r2SCAN molecular dynamics predicts that one impact of a neutral 25 eV Ar atom on clean (-111) surface of monoclinic HfO2 (incident along the normal, aimed at a point 0.1 Å from the highest Hf atom, on a line that passes 1.69 Å from O at the top and 0.10 Å from Hf 0.9 Å below the top, slab at 0 K) (remark: not checked against measurements; one trajectory, not a mean) has a kinetic energy of the reflected Ar of 11.40 eV, a share of its energy that the reflected Ar keeps of 45.6 %, an exit angle of the reflected Ar (from the normal) of 12 degrees and a scattering angle of the reflected Ar (from its incident direction) of 168 degrees.
r2SCAN molecular dynamics gives one impact of a neutral 25 eV Ar atom on restructured a-Si3N4 with NH2 and NH (incident along the normal, on a line that passes 1.12 Å from N 4.2 Å below the top and 0.41 Å from Si 5.2 Å below the top, slab at 0 K) (remark: not checked against measurements; the total energy wasn't well conserved; one trajectory, not a mean; a learned potential made the glass) a kinetic energy of the reflected Ar of 3.24 eV and a share of its energy that the reflected Ar keeps of 13.0 %.
r2SCAN molecular dynamics predicts that one impact of a neutral 35 eV Ar atom on Si(100)-(2×1):Br with one Br per dimer Si atom (incident along the normal, aimed at a point 0.1 Å from the highest Si atom, on a line that passes 0.77 Å from Br 2.1 Å above the top and 0.10 Å from Si at the top, slab at 0 K) (remark: not checked against measurements; one trajectory, not a mean) has a kinetic energy of the reflected Ar of 4.79 eV, a share of its energy that the reflected Ar keeps of 13.7 %, an exit angle of the reflected Ar (from the normal) of 38 degrees and a scattering angle of the reflected Ar (from its incident direction) of 142 degrees.
RPBE molecular dynamics predicts that one impact of a neutral 15 eV Ar atom on amorphous SiO2 with 1.4 free OH per nm² (incident along the normal, aimed at a point 0.1 Å from the middle of the widest gap between the top atoms, on a line that passes 0.78 Å from O 3.4 Å below the top and 1.48 Å from Si 3.7 Å below the top, slab at 0 K) (remark: not checked against measurements; one trajectory, not a mean; a learned potential made the glass) has a kinetic energy of the reflected Ar of 1.93 eV and a share of its energy that the reflected Ar keeps of 12.9 %.
r2SCAN molecular dynamics gives one impact of a neutral 25 eV Ar atom on bare Cu(111) slab (incident along the normal, aimed at a point 0.1 Å from the middle of the widest gap between the top atoms, on a line that passes 1.36 Å from Cu at the top and 1.47 Å from Cu at the top, slab at 0 K) (remark: not checked against measurements; one trajectory, not a mean) a kinetic energy of the reflected Ar of 2.17 eV, a share of its energy that the reflected Ar keeps of 8.7 %, an exit angle of the reflected Ar (from the normal) of 3 degrees and a scattering angle of the reflected Ar (from its incident direction) of 177 degrees.
r2SCAN molecular dynamics gives one impact of a neutral 36 eV Ar atom on graphite(0001) (incident along the normal, aimed at a point 0.1 Å from the middle of the widest gap between the top atoms, on a line that passes 1.32 Å from C at the top and 1.36 Å from C at the top, slab at 0 K) (remark: not checked against measurements; one trajectory, not a mean) a kinetic energy of the reflected Ar of 3.94 eV, a share of its energy that the reflected Ar keeps of 10.9 %, an exit angle of the reflected Ar (from the normal) of 3 degrees and a scattering angle of the reflected Ar (from its incident direction) of 177 degrees.
r2SCAN molecular dynamics predicts that one impact of a neutral 15 eV Ar atom on bare Mo(110) slab (incident along the normal, on a line that passes 0.87 Å from Mo at the top and 0.84 Å from Mo 2.1 Å below the top, slab at 0 K) (remark: not checked against measurements; one trajectory, not a mean) has a kinetic energy of the reflected Ar of 6.43 eV, a share of its energy that the reflected Ar keeps of 42.9 %, an exit angle of the reflected Ar (from the normal) of 38 degrees and a scattering angle of the reflected Ar (from its incident direction) of 142 degrees.
r2SCAN molecular dynamics gives one impact of a neutral 25 eV Ar atom on single-layer MoS2 nanosheet (incident along the normal, on a line that passes 1.44 Å from S at the top and 1.89 Å from S at the top, slab at 0 K) (remark: not checked against measurements; one trajectory, not a mean) a kinetic energy of the reflected Ar of 7.10 eV, a share of its energy that the reflected Ar keeps of 28.4 %, an exit angle of the reflected Ar (from the normal) of 23 degrees and a scattering angle of the reflected Ar (from its incident direction) of 157 degrees.
r2SCAN molecular dynamics predicts that one impact of a neutral 35 eV Ar atom on bare W(110) slab (normal incidence, aimed 0.1 Å from the topmost W atom, impact parameters 0.10 Å to top-layer W and 1.48 Å to W lying 2.1 Å below the top, slab temperature 0 K) (remark: not checked against measurements; one trajectory, not a mean) has a kinetic energy of the reflected Ar of 17.18 eV, a share of its energy that the reflected Ar keeps of 49.1 %, an exit angle of the reflected Ar (from the normal) of 10 degrees and a scattering angle of the reflected Ar (from its incident direction) of 170 degrees.